{"formula": "ZrO2 (zirconia)", "sg": "Pca21, No. 29", "case": "F in an interstitial position (F_i)", "xc": "r2SCAN", "remark": "the guest may have taken a host atom's site", "Bader charge of the F atom (defect charge +1) [e]": -0.80}
{"formula": "F on N's site in a stack of orthorhombic Hf0.5Zr0.5O2 between TiN(111) electrodes with 5.6 more O per nm²", "case": "1.0 Å inside the electrode from interface 1, at a site bonded to 6 Ti, 6.3×10¹³ per cm²", "xc": "PBEsol", "remark": "one site in one model", "Bader charge of the F atom [e]": -0.88}
{"formula": "3R-molybdenum disulfide", "sg": "R3m, No. 160", "case": "F dopant on a S site (FS), site 3a, first coordination shell 3 × Mo, average site–Mo distance 2.40 Å", "xc": "r²SCAN+rVV10", "Bader charge of the F atom (defect charge +1) [e]": -0.70, "Bader charge of the F atom (defect charge 0) [e]": -0.72}
{"formula": "cubic scandium oxide", "case": "F in an interstitial position (F_i)", "xc": "r2SCAN", "remark": "this charge state isn't settled", "Bader charge of the F atom (defect charge -1) [e]": -0.80}
{"formula": "interstitial F in a stack of monoclinic HfO2(001) sandwiched between Ti3AlC(001) electrodes", "case": "4.1 Å deep in the electrode from interface 1, areal density 7.5×10¹³ cm⁻²", "xc": "LAK", "remark": "one site in one model", "Bader charge of the F atom [e]": -0.98}
{"formula": "MgO (magnesium oxide)", "case": "F in an interstitial position (F_i)", "xc": "r2SCAN", "remark": "the guest may have taken a host atom's site; this charge state isn't settled", "Bader charge of the F atom (defect charge +2) [e]": -0.95}
{"formula": "zincblende GeSi", "sg": "F-43m, No. 216", "case": "F dopant on a Ge site (FGe)", "xc": "r2SCAN", "Bader charge of the F atom (defect charge +1) [e]": -0.93, "Bader charge of the F atom (defect charge 0) [e]": -0.94, "Bader charge of the F atom (defect charge -1) [e]": -0.93}
{"formula": "zincblende aluminum phosphide", "case": "F dopant on a P site (FP)", "xc": "r2SCAN", "Bader charge of the F atom (defect charge +2) [e]": -0.96, "Bader charge of the F atom (defect charge +1) [e]": -1.01, "Bader charge of the F atom (defect charge 0) [e]": -1.02}
{"formula": "4H-SiC", "sg": "P63mc", "case": "interstitial F", "xc": "r2SCAN", "Bader charge of the F atom (defect charge +1) [e]": -0.81, "Bader charge of the F atom (defect charge -1) [e]": -0.98}
{"formula": "HfZrO4 (HZO)", "sg": "P21, No. 4", "case": "F in an interstitial position (F_i), ordered phase of the alloy", "xc": "r2SCAN", "remark": "the guest may have taken a host atom's site", "Bader charge of the F atom (defect charge +3) [e]": -0.81, "Bader charge of the F atom (defect charge +2) [e]": -0.81, "Bader charge of the F atom (defect charge +1) [e]": -0.81}
{"formula": "In4AsP3", "sg": "P-43m, No. 215", "case": "F dopant on a P site (FP), ordered phase of the alloy", "xc": "r²SCAN+rVV10", "Bader charge of the F atom (defect charge +2) [e]": -0.81, "Bader charge of the F atom (defect charge 0) [e]": -0.83}
{"formula": "GaN (gallium nitride)", "case": "F dopant on a N site (FN)", "xc": "r2SCAN", "Bader charge of the F atom (defect charge +2) [e]": -0.82, "Bader charge of the F atom (defect charge 0) [e]": -0.85}
{"formula": "rutile tin dioxide", "sg": "P42/mnm, No. 136", "case": "F in an interstitial position (F_i)", "xc": "r2SCAN", "Bader charge of the F atom (defect charge -1) [e]": -0.83}
{"formula": "F-for-N substitution in the TiN(001)/a-HfO2/TiN(001) stack (excess O: 5.2 nm⁻²)", "case": "outermost electrode layer at interface 1, site coordinated by 1 Hf + 5 Ti, 8.6×10¹³ cm⁻²", "xc": "HSE06", "remark": "one site in one model; includes another atom's leaving its site", "Bader charge of the F atom [e]": -0.85}
{"formula": "GeSi3", "sg": "P-4m2, No. 115", "case": "F in an interstitial position (F_i), ordered phase of the alloy", "xc": "r2SCAN", "remark": "may be far off, from a poor partition", "Bader charge of the F atom (defect charge +1) [e]": -0.97, "Bader charge of the F atom (defect charge -1) [e]": -0.86}
{"formula": "Ge4Se3S", "sg": "P-1, No. 2", "case": "F in an interstitial position (F_i), ordered phase of the alloy", "xc": "r²SCAN+rVV10", "Bader charge of the F atom (defect charge +1) [e]": -0.75, "Bader charge of the F atom (defect charge -1) [e]": -0.80}
{"formula": "GeAsSe", "sg": "Pnna", "case": "interstitial F", "xc": "r²SCAN+rVV10", "Bader charge of the F atom (defect charge +1) [e]": -0.70, "Bader charge of the F atom (defect charge -1) [e]": -0.79}